Calculated properties

crystal & space group & case & functional & remark & result \\
\hline
monoclinic Mg11CdP4N4 & Cm & - & r2SCAN & - & net moment 0.00 μB/atom \\
Mg8TiHg7 & P4mm & - & r2SCAN & the magnetic order is undecided & net moment 0.07 μB/atom \\
monoclinic Li4Cd2Si2TeSe7 & Pm & - & HSE06+D3 & - & computed band gap 2.55 eV \\
RbK2BiSe3 & P213 & (110) surface & r²SCAN+rVV10 & - & surface energy 0.34 J/m2 \\
monoclinic AgZnInTe3 & Cm & - & HSE06 with spin-orbit coupling & - & computed band gap 0.85 eV \\
monoclinic Ni10Ir5OsTe32 & C2/m & - & r2SCAN & - & shear modulus 21 GPa; Young's modulus 55 GPa \\
rhombohedral Si2S3 & R-3 & - & optB86b-vdW & - & volume 22.7 Å³/atom \\
hexagonal YCo4B & P6/mmm & (10-11) face & r2SCAN & - & work function 3.77 eV \\
trigonal Er2O2Se & P-3m1 & - & r2SCAN & 4f levels left out & computed band gap 2.55 eV \\
orthorhombic Al3PS3 & Pmn2_1 & - & r²SCAN+rVV10 & - & density 2.31 g/cm³; energy above competing phases 26 meV/atom; cohesive energy 4.51 eV/atom \\
Ba3Sc2O5I2 & I4/mmm & - & r2SCAN & - & computed band gap 4.09 eV \\
ScPa3N4 & P4/nmm & - & r2SCAN & - & density 11.48 g/cm³; energy above competing phases 49 meV/atom; cohesive energy 7.12 eV/atom; states at Fermi level 0.56 per eV per atom \\